When orthorhombic La4PdCu3 (space group Pmm2) is calculated with r2SCAN meta-GGA, the log moment slope with log volume is 1.45 and the hydrostatic bulk modulus is 53.2 GPa. We ran r2SCAN meta-GGA on L13 Pt3Cu and found that its interband ε2 (0.5 eV) is 109, its interband ε2 (0.75 eV) is 59, its interband ε2 (1 eV) is 37, its interband ε2 (1.25 eV) is 28, its interband ε2 (1.5 eV) is 24 and its interband ε2 (2 eV) is 18. When orthorhombic La2RuN3 (space group Immm) is calculated with r2SCAN meta-GGA, the shear modulus is 84.1 GPa, the Young's modulus is 214 GPa, the Poisson ratio is 0.27, the density is 7.49 g/cm³, the hydrostatic bulk modulus is 153 GPa and the universal anisotropy index is 0.44. When orthorhombic GdLu7O12 (space group I212121) is calculated with r2SCAN meta-GGA, the gap slope with pressure is 12.0 meV/GPa, the calculated gap slope with log volume is -1.93 eV, the calculated least direct gap slope with log volume is -2.16 eV, the log moment slope with log volume is 0.02 and the hydrostatic bulk modulus is 160 GPa. When Co4Rh3Ir2 (space group C2/m) is calculated with r2SCAN meta-GGA, the largest spin moment within a sphere is 2.14 μB. When hexagonal YPdZn (space group P-62m) is calculated with r2SCAN meta-GGA, the interband ε2 (3 eV) is 9.5 and the interband ε2 (5 eV) is 6.4. When cubic Pd4SnSb12 (space group Im-3) is calculated with r²SCAN+rVV10, the nearest neighbours (Pd–Sb) is 2.69 Å and the nearest neighbours (Sn–Sb) is 3.54 Å. We ran r²SCAN+U on cubic NiRhF6 (space group Fm-3m) and found that its other spins edge below the valence band top is 0.29 eV and its other spins edge above the conduction band bottom is 1.35 eV. We ran r2SCAN meta-GGA on tetragonal NbPd5Zn (space group P4/mmm) and found that its nearest neighbours (Pd–Zn) is 2.53 Å, its nearest neighbours (Nb–Pd) is 2.74 Å and its nearest neighbours (Pd–Pd) is 2.74 Å. We ran r2SCAN meta-GGA on rhombohedral Na4Mn3TaS8 (space group R-3m) and found that its field gradient Vzz (Mn) is 0.99 ×10²¹ V/m², its field gradient's asymmetry (Mn) is 0.69, its quadrupole coupling size (Mn) is 7.87 MHz, its highest NQR line (Mn) is 2.19 MHz, its field gradient Vzz (Ta) is -0.38 ×10²¹ V/m² and its field gradient's asymmetry (Ta) is 0.56. We ran r²SCAN+rVV10 on monoclinic K3Ce2ZrSe6 (space group C2/m) and found that its volume is 29.3 Å³/atom. When tetragonal Na4HgI4 (space group I4/m) is calculated with r²SCAN+rVV10, the field gradient Vzz (Na) is 0.51 ×10²¹ V/m², the field gradient's asymmetry (Na) is 0.15, the quadrupole coupling size (Na) is 1.29 MHz, the highest NQR line (Na) is 0.648 MHz, the field gradient Vzz (I) is -2.65 ×10²¹ V/m² and the field gradient's asymmetry (I) is 0.12. We ran r2SCAN meta-GGA on MnZnGe (space group I4/mmm) and found that its nearest neighbours (Zn–Ge) is 2.50 Å and its nearest neighbours (Mn–Ge) is 2.59 Å. We ran r2SCAN meta-GGA on orthorhombic Rb5LaO4 (space group Pmmn) and found that its r2SCAN gap without the coupling is 1.89 eV. When tetragonal LiTi2CoIr2Al2 (space group P-4m2) is calculated with r2SCAN meta-GGA, the states at Fermi level with spin-orbit coupling is 0.58 per eV per atom and the cohesive energy with spin-orbit coupling is 5.27 eV/atom. When monoclinic Ag3PtF7 (space group Cm) is calculated with r²SCAN shifted to the HSE06 gap, the refractive index at 589 nm (along b) is 1.91, the refractive index at 589 nm (at 24° from a) is 1.92 and the refractive index at 589 nm (at 52° from c) is 1.99. We ran r²SCAN+rVV10 on Bi2CuMnSe5 (space group Cmc21) and found that its field gradient Vzz (Cu) is 0.86 ×10²¹ V/m², its field gradient's asymmetry (Cu) is 0.73, its quadrupole coupling size (Cu) is 4.58 MHz, its highest NQR line (Cu) is 2.49 MHz, its field gradient Vzz (Mn) is 0.94 ×10²¹ V/m² and its field gradient's asymmetry (Mn) is 0.11. When HfNbMn4 (space group P-3m1) is calculated with r2SCAN meta-GGA, the volume is 15.2 Å³/atom. We ran HSE06 hybrid DFT on monoclinic AgCuP2S6 (space group C2/c) and found that its calculated least direct gap is 2.67 eV and its calculated band gap with spin-orbit coupling is 2.65 eV. We ran r2SCAN meta-GGA on Ti6CuGa5 (space group Cmmm) (remark: metallic, and in good metals electrons carry most of the heat) and found that its bulk over shear modulus is 1.90, its longitudinal sound speed is 5.79 km/s, its transverse sound speed is 3.22 km/s, its mean sound speed is 3.58 km/s, its Debye temperature is 430 K and its minimum lattice thermal conductivity is 1.1 W/(m K). We ran HSE06 hybrid DFT on monoclinic Ga2AtBr (space group C2/m) and found that its calculated band gap is 0.90 eV. When orthorhombic CuPtSbS2 (space group Cmc21) is calculated with r2SCAN meta-GGA, the plasma frequency is 0.60 eV, the rms Fermi velocity is 2.27 ×10⁵ m/s, the resistivity times mean free path is 333 ×10⁻¹⁶ Ω m², the lowest plasma frequency is 0.52 eV, the highest plasma frequency is 0.66 eV and the resistivity times mean free path along best axis is 281 ×10⁻¹⁶ Ω m². We ran r2SCAN meta-GGA on orthorhombic Ba2Al3 (space group Immm) and found that its volume is 30.0 Å³/atom. We ran r²SCAN+U on trigonal Sr3Mn2GaO9 (space group P-3m1) and found that its nearest neighbours (Mn–O) is 1.86 Å, its nearest neighbours (Ga–O) is 1.96 Å and its nearest neighbours (Sr–O) is 2.71 Å.